Relaxed structures from a DFT study of interstitial H in amorphous In-Ga-Sn oxide (In:Ga:Sn = 4:1:1)

They can include metastable forms and reference structures, such as a clean host or a free molecule. Learned potentials proposed many of the starting structures, and made any amorphous part.

A periodic cell (Ga10HIn40O95Sn10, charge +1), relaxed in r2SCAN:
156
Lattice="12.6577 0 0 0 12.6577 0 0 0 12.6577" pbc="T T T"
O 5.393 1.893 0.069
O 2.607 3.664 0.057
Ga 3.077 11.941 0.399
O 2.664 1.064 0.631
O 0.741 7.378 0.642
O 11.19 10.917 0.747
Sn 1.014 2.323 0.781
In 7.102 0.763 0.855
O 4.043 8.668 0.893
O 12.581 4.093 1.025
O 6.576 6.584 0.999
O 10.058 8.083 1.015
O 1.597 10.962 1.028
O 12.306 0.899 1.084
Sn 3.959 2.719 1.201
O 9.136 0.091 1.282
In 6.968 4.447 1.432
O 7.375 9.427 1.429
In 9.214 10.558 1.35
Ga 11.773 7.713 1.542
In 1.995 8.889 1.476
O 4.843 4.502 1.582
In 4.522 6.611 1.597
O 4.424 11.518 1.556
O 10.223 2.559 1.735
In 8.214 7.514 1.935
Sn 12.603 11.758 1.911
O 7.486 2.555 1.978
In 10.634 4.456 2.235
O 8.731 5.403 2.169
In 5.385 9.61 2.256
O 2.065 3.006 2.438
In 1.202 5.152 2.383
O 12.634 9.204 2.365
O 11.819 6.19 2.577
O 2.687 6.569 2.672
O 6.68 0.116 2.807
O 4.611 1.833 2.878
In 9.957 0.991 3.082
Ga 4.894 12.438 3.065
O 5.195 7.79 3.449
O 2.779 9.376 3.417
O 1.302 0.024 3.47
O 9.136 10.443 3.456
O 11.437 12.188 3.511
In 6.724 2.106 3.84
O 6.535 4.317 3.997
O 8.186 7.482 4.035
O 5.516 10.788 3.959
In 2.758 1.901 4.1
Ga 12.514 8.882 4.144
O 0.452 4.684 4.238
O 10.848 8.115 4.303
O 10.17 4.641 4.387
In 7.508 11.418 4.383
O 3.793 0.139 4.525
O 8.468 0.807 4.543
O 11.263 2.028 4.478
In 8.257 5.396 4.536
In 2.436 11.106 4.478
In 3.1 7.638 4.571
Ga 12.561 0.66 4.681
Ga 9.351 9.112 4.766
In 11.7 6.108 4.861
O 0.844 7.523 4.952
O 0.522 10.328 4.986
O 3.171 3.632 5.203
In 4.944 4.568 5.281
In 6.374 7.881 5.306
O 1.233 1.782 5.623
O 7.692 9.548 5.556
Ga 10.43 3.148 5.735
O 6.043 1.792 5.801
O 4.507 6.558 5.786
In 1.155 3.917 5.989
O 8.56 3.327 6.192
O 3.455 11.011 6.239
O 10.377 10.101 6.253
H 10.929 0.858 6.432
O 7.423 6.154 6.362
Ga 12.114 10.784 6.375
O 6.964 11.989 6.418
O 12.435 12.547 6.448
In 4.896 12.62 6.401
In 8.015 1.229 6.607
O 11.632 4.26 6.582
O 2.664 8.356 6.727
O 11.456 7.131 6.8
O 10.279 1.431 6.882
O 1.349 5.79 6.996
Sn 0.792 7.748 7.101
O 5.52 8.722 7.13
O 5.301 4.331 7.319
O 3.68 1.14 7.643
In 7.356 4.368 7.624
In 1.459 1.091 7.696
O 12.558 9.498 7.685
In 6.976 10.283 7.68
Sn 3.702 9.783 7.781
O 1.817 3.32 8.01
In 4.65 6.79 8.03
O 8.508 8.899 8.017
In 11.02 5.612 8.138
Sn 10.51 9.213 8.108
In 3.914 3.153 8.282
O 5.084 11.234 8.3
O 8.473 0.695 8.607
O 9.076 5.167 8.647
In 10.524 0.38 8.786
O 2.376 10.982 8.786
O 12.389 1.168 8.926
Sn 1.376 5.195 8.917
In 8.186 7.105 8.862
O 3.371 5.384 9.072
O 0.768 7.198 9.126
O 10.68 10.943 9.105
O 6.318 6.326 9.263
O 10.364 7.578 9.27
O 3.906 8.413 9.273
O 7.315 3.305 9.441
O 12.195 4.528 9.392
In 3.974 12.467 9.642
O 7.526 10.85 9.693
O 2.279 1.006 9.788
O 5.822 0.826 10.028
O 4.374 3.267 10.319
Sn 7.722 0.08 10.358
Ga 0.626 0.978 10.518
In 1.468 10.483 10.532
In 8.678 4.38 10.655
O 9.969 0.203 10.93
Sn 6.129 2.632 10.967
O 1.398 5.492 11.038
O 8.49 6.564 11.034
O 12.027 9.093 11.055
In 3.412 4.873 11.236
Sn 0.563 7.425 11.21
O 0.227 11.963 11.169
O 6.222 8.687 11.311
In 4.139 8.751 11.347
In 10.992 10.983 11.282
Ga 7.372 10.069 11.405
O 3.457 11.194 11.392
In 12.121 4.378 11.516
In 6.424 6.542 11.484
In 10.107 7.885 11.461
O 2.057 8.758 11.495
O 0.234 2.394 11.579
O 10.212 3.518 11.641
O 7.897 1.705 11.658
O 11.528 6.387 11.692
O 9.184 9.788 11.768
O 6.864 4.385 11.897
O 4.35 6.545 11.942
O 7.138 11.765 12.124
In 10.106 1.584 12.559

A periodic cell (Ga10HIn40O95Sn10, charge +1), relaxed in HSE06:
156
Lattice="12.6577 0 0 0 12.6577 0 0 0 12.6577" pbc="T T T"
O 5.409 1.936 0.078
O 2.651 3.688 0.079
Ga 3.078 11.971 0.411
O 2.691 1.095 0.646
O 0.765 7.411 0.611
Sn 1.051 2.354 0.763
O 11.184 10.948 0.757
In 7.087 0.772 0.861
O 4.018 8.646 0.9
O 12.354 0.933 1.044
O 12.607 4.096 1.024
O 6.585 6.584 1.004
O 10.066 8.034 1.001
O 1.59 10.99 1.043
Sn 3.981 2.738 1.224
O 9.119 0.106 1.284
In 6.981 4.442 1.419
O 7.39 9.424 1.444
In 9.212 10.58 1.358
Ga 11.79 7.682 1.512
In 1.982 8.918 1.489
O 4.873 4.508 1.614
In 4.527 6.604 1.62
O 4.41 11.502 1.561
O 10.229 2.562 1.727
In 8.227 7.508 1.926
Sn 12.603 11.817 1.889
O 7.476 2.558 1.992
O 8.73 5.385 2.175
In 5.395 9.596 2.236
In 10.634 4.446 2.263
O 2.074 3.01 2.445
In 1.212 5.123 2.419
O 12.628 9.162 2.354
O 11.826 6.17 2.567
O 2.702 6.525 2.703
O 6.663 0.122 2.801
O 4.603 1.833 2.888
In 9.937 1.003 3.08
Ga 4.889 12.418 3.068
O 2.743 9.37 3.433
O 1.292 0.031 3.485
O 5.184 7.798 3.452
O 9.13 10.449 3.457
O 11.435 12.226 3.47
In 6.707 2.096 3.846
O 5.533 10.774 3.928
O 8.172 7.468 4.014
In 2.756 1.898 4.107
O 6.536 4.292 4.054
Ga 12.511 8.871 4.13
O 0.439 4.686 4.261
O 10.844 8.115 4.319
O 10.16 4.651 4.414
In 7.5 11.406 4.379
O 3.781 0.126 4.514
O 8.455 0.79 4.531
O 11.241 2.021 4.481
In 8.248 5.401 4.519
In 2.409 11.103 4.489
In 3.088 7.638 4.576
Ga 12.55 0.666 4.68
In 11.695 6.114 4.848
Ga 9.347 9.114 4.761
O 0.84 7.525 4.955
O 0.492 10.331 4.965
O 3.17 3.631 5.199
In 4.931 4.582 5.297
In 6.372 7.877 5.299
O 7.689 9.525 5.543
O 1.23 1.79 5.633
O 6.053 1.735 5.796
Ga 10.425 3.118 5.756
O 4.502 6.565 5.797
In 1.157 3.921 6
O 8.571 3.274 6.231
O 3.471 10.994 6.218
O 7.424 6.137 6.348
O 10.356 10.097 6.264
Ga 12.094 10.776 6.361
O 6.962 11.958 6.413
O 12.428 12.536 6.426
In 4.888 12.612 6.395
H 10.941 0.798 6.455
In 8.018 1.187 6.6
O 11.641 4.186 6.612
O 2.638 8.369 6.727
O 11.477 7.064 6.782
O 10.268 1.358 6.882
O 1.351 5.789 7.003
Sn 0.777 7.739 7.096
O 5.513 8.727 7.116
O 5.325 4.296 7.312
O 3.687 1.15 7.641
In 7.374 4.351 7.611
In 1.448 1.132 7.701
O 12.517 9.475 7.656
In 6.958 10.277 7.686
Sn 3.699 9.78 7.768
O 1.839 3.338 8.018
In 4.671 6.807 8.041
O 8.489 8.913 8.04
In 11.028 5.566 8.114
Sn 10.483 9.242 8.124
In 3.925 3.157 8.282
O 5.074 11.241 8.284
O 8.453 0.694 8.624
O 9.084 5.169 8.637
In 10.5 0.385 8.811
O 2.395 10.966 8.774
O 12.365 1.172 8.92
Sn 1.395 5.221 8.919
In 8.207 7.1 8.851
O 3.386 5.398 9.064
O 0.782 7.213 9.12
O 10.667 10.953 9.12
O 10.357 7.591 9.243
O 6.334 6.365 9.269
O 3.937 8.421 9.263
O 12.223 4.561 9.397
O 7.316 3.333 9.454
In 3.977 12.483 9.616
O 7.492 10.855 9.707
O 2.248 0.968 9.75
O 5.814 0.84 10.05
O 4.388 3.283 10.312
Sn 7.699 0.077 10.364
Ga 0.605 0.99 10.508
In 1.532 10.554 10.545
In 8.688 4.392 10.646
O 9.961 0.202 10.946
Sn 6.136 2.648 10.968
O 1.421 5.519 11.026
O 8.504 6.564 11.022
O 11.972 9.068 11.089
O 0.213 11.964 11.143
In 3.413 4.873 11.227
Sn 0.56 7.448 11.193
In 4.128 8.67 11.345
In 10.991 10.977 11.294
O 6.205 8.694 11.357
O 2.053 8.789 11.441
Ga 7.364 10.074 11.418
O 3.441 11.275 11.391
In 12.134 4.387 11.514
In 6.449 6.552 11.491
In 10.115 7.883 11.455
O 0.323 2.44 11.551
O 10.226 3.508 11.601
O 7.888 1.701 11.66
O 11.548 6.386 11.683
O 9.175 9.787 11.785
O 6.888 4.392 11.898
O 4.376 6.523 11.94
O 7.134 11.777 12.129
In 10.046 1.602 12.551

A periodic cell (Ga10HIn40O95Sn10, charge -1), relaxed in r2SCAN:
156
Lattice="12.6577 0 0 0 12.6577 0 0 0 12.6577" pbc="T T T"
O 5.397 1.921 0.114
O 2.624 3.652 0.059
Ga 3.07 11.964 0.438
O 0.761 7.465 0.631
O 2.663 1.083 0.683
Sn 1.022 2.363 0.741
O 11.211 10.98 0.738
In 7.089 0.785 0.901
O 3.987 8.701 0.926
O 12.593 4.118 1.002
O 6.54 6.611 1.026
O 10.053 8.095 1.026
O 12.314 0.956 1.057
O 1.571 11.024 1.072
O 9.111 0.12 1.321
Sn 3.952 2.725 1.259
In 6.95 4.47 1.441
O 7.384 9.436 1.39
In 9.251 10.583 1.353
Ga 11.775 7.724 1.524
O 4.818 4.524 1.577
In 4.494 6.641 1.628
In 1.963 8.97 1.571
O 4.428 11.556 1.581
O 10.203 2.618 1.674
In 8.212 7.521 1.949
Sn 12.576 11.85 1.959
O 7.476 2.593 2.052
O 8.725 5.434 2.073
In 10.611 4.505 2.228
In 5.405 9.642 2.227
O 2.041 3.032 2.445
In 1.191 5.162 2.41
O 12.587 9.214 2.386
O 11.859 6.201 2.553
O 2.67 6.6 2.711
O 6.63 0.194 2.862
O 4.541 1.854 2.96
In 9.863 1.113 3.071
Ga 4.857 12.437 3.135
O 5.15 7.857 3.461
O 2.677 9.485 3.517
O 9.112 10.388 3.456
O 11.324 12.283 3.48
O 1.19 0.063 3.593
In 6.681 2.166 3.91
O 5.574 10.797 3.921
O 6.416 4.418 3.981
In 2.576 1.835 4.117
O 8.116 7.448 4.055
Ga 12.445 8.888 4.159
O 0.495 4.732 4.282
O 10.148 4.743 4.332
O 10.799 8.068 4.274
In 7.534 11.444 4.386
O 11.135 2.15 4.457
O 3.745 0.144 4.6
O 8.437 0.838 4.573
In 8.194 5.388 4.638
In 3.074 7.732 4.597
Ga 12.296 0.712 4.808
Ga 9.31 9.066 4.792
In 2.328 11.165 4.753
In 11.689 6.11 4.89
O 0.815 7.57 4.98
O 0.373 10.387 4.976
O 3.108 3.512 5.294
In 4.805 4.58 5.252
In 6.33 7.923 5.333
O 7.666 9.55 5.577
O 1.023 1.798 5.664
Ga 10.326 3.212 5.775
O 4.468 6.585 5.773
O 6.061 1.823 5.886
O 8.372 3.602 5.92
In 1.076 3.893 6.055
O 3.827 10.764 6.119
O 10.315 9.943 6.263
Ga 11.976 10.786 6.379
O 6.984 11.993 6.402
O 11.727 12.544 6.428
In 4.936 12.594 6.429
O 11.574 4.387 6.53
O 7.426 6.289 6.521
H 1.696 12.128 6.588
In 8.016 1.266 6.652
O 11.454 7.181 6.833
O 2.645 8.39 6.751
O 1.35 5.8 7.016
O 9.942 1.968 7.107
Sn 0.784 7.771 7.122
O 5.592 8.653 7.236
O 5.258 4.411 7.301
In 7.324 4.341 7.604
In 1.591 0.935 7.671
O 3.83 1.147 7.735
O 12.56 9.54 7.687
In 7.044 10.347 7.74
Sn 3.81 9.731 7.812
In 4.682 6.733 8.043
O 1.826 3.308 8.051
O 8.513 8.936 8.113
In 10.998 5.642 8.158
Sn 10.523 9.18 8.157
In 10.615 0.388 8.31
In 3.919 3.173 8.29
O 5.151 11.229 8.339
O 8.501 0.377 8.538
O 9.05 5.141 8.623
In 8.113 7.074 8.732
O 12.461 1.11 8.822
O 2.517 10.954 8.791
Sn 1.376 5.201 8.934
O 3.369 5.377 9.102
O 0.751 7.21 9.138
O 10.684 10.967 9.053
O 6.301 6.279 9.326
O 10.336 7.521 9.269
O 3.925 8.35 9.299
O 7.318 3.256 9.414
O 12.19 4.544 9.386
In 4.069 12.479 9.678
O 2.311 0.937 9.819
O 7.479 10.809 9.805
O 5.915 0.791 10.091
O 4.404 3.266 10.329
Sn 7.86 0.041 10.397
Ga 0.609 1.002 10.451
In 1.54 10.588 10.516
In 8.663 4.393 10.628
O 9.961 0.207 10.95
Sn 6.153 2.605 10.984
O 8.474 6.565 11.02
O 11.934 9.08 11.043
O 1.399 5.52 11.051
O 0.23 11.989 11.148
In 3.417 4.869 11.249
Sn 0.542 7.472 11.211
In 10.99 11.02 11.23
In 4.103 8.722 11.371
O 6.178 8.691 11.401
O 2.025 8.818 11.429
O 3.479 11.227 11.437
O 0.268 2.427 11.523
In 12.108 4.404 11.51
In 6.424 6.555 11.505
In 10.069 7.889 11.456
Ga 7.345 10.066 11.518
O 10.21 3.535 11.598
O 7.916 1.72 11.694
O 11.528 6.41 11.732
O 9.185 9.808 11.8
O 6.862 4.382 11.896
O 4.33 6.548 11.975
O 7.176 11.784 12.201
In 10.095 1.596 12.531

A periodic cell (Ga10HIn40O95Sn10, charge -1), relaxed in HSE06:
156
Lattice="12.6577 0 0 0 12.6577 0 0 0 12.6577" pbc="T T T"
O 5.411 1.95 0.123
O 2.665 3.672 0.074
Ga 3.071 11.988 0.451
O 0.771 7.506 0.597
O 2.689 1.109 0.69
Sn 1.056 2.387 0.724
O 11.207 11.001 0.753
In 7.082 0.786 0.904
O 3.969 8.679 0.932
O 12.364 0.978 1.031
O 12.619 4.12 0.991
O 6.533 6.616 1.035
O 10.065 8.078 1.021
O 1.566 11.046 1.086
O 9.094 0.122 1.332
Sn 3.973 2.741 1.276
In 6.968 4.467 1.421
O 7.399 9.42 1.437
In 9.249 10.588 1.361
Ga 11.79 7.705 1.507
O 4.85 4.524 1.612
In 4.494 6.628 1.646
In 1.955 8.993 1.577
O 4.407 11.529 1.595
O 10.217 2.608 1.674
O 8.758 5.428 1.938
In 8.227 7.498 1.946
Sn 12.578 11.894 1.943
O 7.465 2.596 2.062
In 10.601 4.503 2.22
In 5.41 9.62 2.22
O 2.048 3.032 2.446
In 1.191 5.135 2.441
O 12.593 9.178 2.385
O 11.869 6.182 2.538
O 2.68 6.553 2.731
O 6.612 0.192 2.853
O 4.535 1.853 2.964
In 9.853 1.112 3.074
Ga 4.852 12.416 3.135
O 5.132 7.859 3.472
O 2.656 9.466 3.528
O 9.118 10.403 3.463
O 11.336 12.312 3.456
O 1.189 0.062 3.604
In 6.659 2.153 3.903
O 5.582 10.784 3.904
O 6.424 4.393 4.043
O 8.098 7.392 4.043
In 2.578 1.835 4.118
Ga 12.453 8.868 4.153
O 0.477 4.729 4.3
O 10.118 4.757 4.313
O 10.798 8.066 4.284
In 7.525 11.43 4.38
O 11.12 2.144 4.456
O 3.741 0.137 4.589
O 8.42 0.823 4.557
In 3.063 7.717 4.6
In 8.178 5.376 4.707
In 2.317 11.16 4.74
Ga 12.296 0.718 4.809
Ga 9.319 9.073 4.788
In 11.672 6.098 4.884
O 0.814 7.558 4.982
O 0.37 10.371 4.972
O 3.103 3.522 5.275
In 4.798 4.582 5.277
In 6.327 7.918 5.322
O 7.668 9.521 5.551
O 1.024 1.81 5.66
Ga 10.32 3.194 5.78
O 4.465 6.582 5.788
O 6.078 1.778 5.877
O 8.39 3.618 5.973
In 1.077 3.895 6.061
O 3.792 10.784 6.125
O 10.303 9.935 6.274
Ga 11.97 10.768 6.367
O 6.978 11.961 6.401
O 11.73 12.524 6.415
In 4.926 12.588 6.426
O 11.56 4.36 6.53
In 8.011 1.224 6.641
O 7.417 6.294 6.554
H 1.682 12.145 6.608
O 2.621 8.398 6.749
O 11.467 7.132 6.814
O 1.345 5.796 7.021
O 9.929 1.91 7.063
Sn 0.769 7.761 7.115
O 5.575 8.67 7.207
O 5.272 4.38 7.309
In 7.327 4.341 7.636
In 1.591 0.946 7.671
O 3.843 1.157 7.736
O 12.524 9.514 7.671
In 7.015 10.332 7.745
Sn 3.794 9.732 7.801
O 1.842 3.325 8.052
In 11.002 5.626 8.148
In 4.702 6.747 8.052
O 8.493 8.949 8.129
Sn 10.498 9.209 8.173
In 10.617 0.38 8.291
In 3.921 3.174 8.302
O 5.136 11.23 8.327
O 8.508 0.409 8.562
O 9.06 5.149 8.641
In 8.131 7.075 8.728
O 12.446 1.12 8.813
O 2.527 10.939 8.795
Sn 1.389 5.22 8.932
O 3.378 5.388 9.097
O 0.758 7.217 9.13
O 10.676 10.98 9.062
O 10.328 7.538 9.245
O 6.315 6.315 9.333
O 3.956 8.357 9.287
O 7.325 3.282 9.443
O 12.209 4.571 9.383
In 4.076 12.491 9.663
O 2.293 0.909 9.788
O 7.461 10.827 9.802
O 5.914 0.804 10.107
O 4.417 3.28 10.329
Sn 7.855 0.047 10.404
Ga 0.598 1.014 10.438
In 1.584 10.642 10.534
In 8.672 4.411 10.644
O 9.935 0.19 10.995
Sn 6.157 2.616 10.992
O 1.414 5.539 11.036
O 8.482 6.574 11.02
O 11.898 9.071 11.057
O 0.216 11.992 11.12
In 3.416 4.871 11.239
Sn 0.538 7.492 11.191
In 10.987 11.02 11.246
In 4.092 8.657 11.368
O 6.163 8.705 11.435
O 2.027 8.837 11.377
O 3.469 11.293 11.441
O 0.338 2.46 11.501
In 12.121 4.409 11.503
In 6.442 6.57 11.518
In 10.074 7.887 11.462
Ga 7.339 10.078 11.505
O 10.226 3.527 11.573
O 7.907 1.722 11.703
O 11.544 6.411 11.708
O 9.173 9.804 11.811
O 6.872 4.393 11.895
O 4.35 6.529 11.97
O 7.17 11.792 12.198
In 10.045 1.611 12.532

A periodic cell (Ga10In40O95Sn10), relaxed in r2SCAN:
155
Lattice="12.6577 0 0 0 12.6577 0 0 0 12.6577" pbc="T T T"
O 5.362 1.9 0.085
O 2.589 3.674 0.062
Ga 3.04 11.953 0.407
O 0.702 7.433 0.622
O 2.639 1.077 0.651
O 11.176 10.939 0.738
Sn 0.986 2.333 0.791
In 7.083 0.773 0.867
O 3.998 8.688 0.895
O 12.56 4.108 1.022
O 6.537 6.612 1.005
O 10.026 8.124 1.016
O 12.293 0.91 1.122
O 1.567 10.984 1.062
Sn 3.936 2.735 1.221
O 9.112 0.089 1.292
In 9.207 10.548 1.345
In 6.953 4.478 1.431
Ga 11.738 7.736 1.536
In 1.96 8.911 1.5
O 7.365 9.418 1.463
O 4.819 4.518 1.599
In 4.493 6.628 1.595
O 4.392 11.529 1.558
O 10.19 2.566 1.698
O 7.443 2.579 1.983
O 8.752 5.421 2.006
In 8.2 7.495 1.97
Sn 12.566 11.771 1.95
In 10.602 4.469 2.212
In 5.365 9.62 2.248
O 2.04 3.024 2.442
In 1.175 5.169 2.383
O 12.596 9.223 2.381
O 11.816 6.211 2.564
O 2.654 6.598 2.662
O 6.633 0.134 2.805
O 4.57 1.85 2.903
In 9.955 1.018 3.072
Ga 4.856 12.445 3.074
O 2.742 9.401 3.432
O 1.247 0.044 3.534
O 5.151 7.814 3.455
O 9.122 10.438 3.458
O 11.393 12.178 3.555
In 6.698 2.131 3.846
O 6.507 4.368 4.01
O 5.5 10.794 3.951
In 2.678 1.884 4.102
O 8.129 7.381 4.072
O 0.468 4.711 4.247
Ga 12.476 8.874 4.156
O 10.159 4.652 4.336
O 10.807 8.111 4.298
O 11.279 2.073 4.421
In 7.492 11.431 4.358
O 3.765 0.149 4.538
O 8.429 0.836 4.493
In 2.384 11.125 4.504
In 3.083 7.66 4.573
In 8.248 5.335 4.708
Ga 12.466 0.666 4.787
In 11.667 6.087 4.849
Ga 9.359 9.146 4.799
O 0.825 7.524 4.949
O 0.489 10.308 5.011
O 3.138 3.601 5.225
In 4.891 4.56 5.269
In 6.359 7.888 5.304
O 7.688 9.544 5.545
O 1.187 1.8 5.655
O 6.046 1.812 5.824
Ga 10.42 3.062 5.781
O 4.503 6.563 5.782
In 1.117 3.916 6.006
O 8.483 3.492 6.073
O 3.457 11.004 6.228
O 10.38 10.095 6.271
Ga 12.121 10.776 6.426
O 6.943 11.992 6.384
In 4.886 12.635 6.403
O 7.441 6.243 6.534
O 12.524 12.511 6.531
In 8.035 1.243 6.581
O 11.602 4.266 6.557
O 2.646 8.355 6.73
O 10.114 1.533 6.839
O 11.448 7.107 6.78
O 1.353 5.787 7.003
Sn 0.77 7.735 7.092
O 5.507 8.74 7.128
O 5.27 4.345 7.313
In 7.32 4.324 7.649
In 1.431 1.073 7.709
O 3.666 1.144 7.659
O 12.543 9.474 7.718
In 6.962 10.32 7.686
Sn 3.692 9.79 7.776
O 1.796 3.326 8.034
In 4.632 6.796 8.029
In 10.989 5.597 8.125
O 8.486 8.945 8.053
Sn 10.486 9.234 8.146
In 3.887 3.162 8.282
O 5.065 11.255 8.295
In 10.513 0.435 8.559
O 8.418 0.615 8.584
O 9.057 5.13 8.654
In 8.132 7.074 8.722
O 2.364 10.996 8.769
O 12.354 1.218 8.929
Sn 1.357 5.201 8.927
O 3.352 5.397 9.083
O 0.746 7.199 9.122
O 10.677 10.999 9.065
O 10.323 7.556 9.233
O 6.276 6.344 9.284
O 3.893 8.426 9.271
O 12.175 4.539 9.393
O 7.293 3.288 9.46
In 3.963 12.486 9.648
O 7.47 10.854 9.712
O 2.239 0.989 9.798
O 5.812 0.821 10.062
O 4.348 3.269 10.32
Sn 7.744 0.084 10.368
Ga 0.572 0.995 10.515
In 1.441 10.518 10.508
In 8.644 4.411 10.667
O 9.938 0.231 10.899
Sn 6.101 2.629 10.984
O 1.372 5.512 11.048
O 8.453 6.582 10.999
O 11.962 9.108 11.007
In 3.391 4.883 11.24
Sn 0.518 7.452 11.194
O 0.201 11.979 11.176
In 10.954 11.028 11.254
In 10.055 7.892 11.437
O 6.173 8.713 11.359
In 4.095 8.761 11.35
Ga 7.338 10.081 11.411
O 3.421 11.211 11.396
In 12.093 4.393 11.516
In 6.403 6.573 11.482
O 2.013 8.785 11.459
O 0.207 2.405 11.592
O 10.186 3.538 11.627
O 7.873 1.719 11.68
O 11.493 6.406 11.688
O 9.159 9.804 11.752
O 6.82 4.401 11.893
O 4.319 6.56 11.945
O 7.136 11.775 12.142
In 10.055 1.595 12.53

A periodic cell (Ga10HIn40O95Sn10, charge +1), relaxed in r2SCAN:
156
Lattice="12.6577 0 0 0 12.6577 0 0 0 12.6577" pbc="T T T"
O 5.439 1.897 0.109
Ga 3.142 11.961 0.451
O 0.825 7.312 0.609
O 2.668 1.06 0.686
Sn 1.015 2.346 0.702
O 11.236 10.972 0.715
In 7.146 0.784 0.937
O 4.044 8.695 0.945
O 12.584 4.095 1.014
O 6.562 6.623 1.027
O 10.055 8.116 1.002
O 1.643 10.986 1.066
O 12.286 0.981 1.151
Sn 3.946 2.72 1.177
O 9.137 0.06 1.279
In 6.992 4.488 1.392
Ga 11.789 7.587 1.398
O 7.393 9.418 1.429
In 9.284 10.511 1.357
O 4.854 4.494 1.526
In 1.983 8.876 1.475
O 10.125 2.615 1.611
In 4.515 6.607 1.628
O 4.543 11.568 1.561
Sn 12.631 11.817 1.894
In 8.235 7.505 1.976
O 7.461 2.611 2.079
O 8.739 5.418 2.119
In 10.61 4.459 2.241
O 12.609 9.098 2.256
In 5.417 9.586 2.272
O 2.067 3.012 2.399
In 1.203 5.09 2.461
O 11.847 6.152 2.566
O 2.69 6.53 2.71
In 10.043 1.03 2.92
O 4.552 1.82 2.885
O 6.754 0.231 3.021
Ga 4.964 12.42 3.123
O 2.782 9.389 3.432
O 1.28 0.056 3.473
O 5.15 7.783 3.502
O 9.114 10.313 3.456
O 11.424 12.184 3.482
In 6.474 2.294 3.835
Ga 12.455 8.757 4.017
O 5.54 10.76 3.977
In 2.659 1.838 4.069
O 6.366 4.44 4.105
O 8.132 7.4 4.089
O 0.463 4.612 4.319
O 10.804 8.012 4.295
O 11.257 2.079 4.362
O 10.124 4.62 4.38
In 2.341 11.107 4.438
In 7.537 11.335 4.436
O 3.819 0.084 4.551
In 3.062 7.63 4.577
O 8.825 0.495 4.658
Ga 12.458 0.675 4.728
In 8.194 5.324 4.693
Ga 9.289 8.98 4.771
O 0.401 10.274 4.784
In 11.693 6.024 4.882
O 0.833 7.497 4.92
O 3.082 3.555 5.188
H 9.602 0.414 5.253
In 6.296 7.868 5.352
In 4.777 4.585 5.453
O 7.643 9.49 5.595
O 1.209 1.652 5.666
Ga 10.39 3.078 5.744
O 6.081 1.789 5.796
O 4.426 6.595 5.904
O 8.434 3.463 6.126
In 1.112 3.792 6.117
O 10.246 10.036 6.22
Ga 11.977 10.665 6.163
In 4.88 0.062 6.417
O 2.825 11.352 6.427
O 6.931 12.022 6.423
O 12.333 12.398 6.402
O 7.348 6.232 6.496
O 11.592 4.2 6.593
In 7.967 1.323 6.717
O 10.113 1.477 6.739
O 2.578 8.499 6.707
O 11.421 7.083 6.771
O 1.319 5.822 6.979
Sn 0.729 7.754 7.063
O 5.365 8.865 7.105
O 5.195 4.112 7.413
In 1.571 0.306 7.455
O 12.487 9.508 7.567
O 3.6 1.089 7.691
In 7.22 4.399 7.699
In 6.89 10.331 7.707
Sn 3.508 9.946 7.785
O 1.779 3.449 8.138
In 10.973 5.583 8.102
In 4.554 6.985 8.126
O 8.449 9.006 8.124
Sn 10.463 9.29 8.135
O 4.951 11.336 8.198
In 10.692 0.422 8.444
In 3.756 3.015 8.499
O 8.562 0.651 8.609
O 9.024 5.214 8.618
O 0.022 0.965 8.757
In 8.139 7.139 8.788
Sn 1.378 5.292 8.924
O 2.251 11.203 8.906
O 0.785 7.299 9.123
O 10.689 11.031 9.07
O 3.353 5.578 9.157
O 6.256 6.411 9.266
O 10.354 7.636 9.256
O 3.812 8.644 9.309
O 12.17 4.659 9.428
O 7.388 3.301 9.474
O 7.381 10.932 9.716
In 4.049 12.534 9.769
O 5.903 0.892 10.02
O 2.601 1.281 10.146
Sn 7.835 0.134 10.379
Ga 0.822 1.098 10.4
O 4.505 3.461 10.38
In 8.7 4.48 10.641
In 1.434 10.557 10.685
O 10.012 0.289 10.868
Sn 6.189 2.669 11.012
O 8.466 6.646 10.993
O 12.097 9.22 11.02
O 1.376 5.557 11.054
Sn 0.579 7.497 11.196
In 11.034 11.122 11.244
O 0.288 12.14 11.207
In 3.403 4.97 11.267
O 6.217 8.749 11.336
In 10.075 7.972 11.421
In 4.147 8.859 11.403
Ga 7.362 10.14 11.424
O 3.525 11.185 11.448
O 0.16 2.407 11.516
In 12.14 4.469 11.538
In 6.416 6.608 11.498
O 10.231 3.643 11.622
O 2.069 8.819 11.57
O 7.945 1.751 11.725
O 9.203 9.882 11.734
O 11.521 6.519 11.787
O 6.912 4.445 11.899
O 4.35 6.628 11.979
O 7.167 11.836 12.148
In 10.148 1.673 12.433
O 2.602 3.638 12.652
